Calculated properties

PET-OMAD-S (machine-learned potential) gives GaAlAuAgSe<sub>4</sub> (No. 82) a cell volume per atom of 24.1 Å³/atom.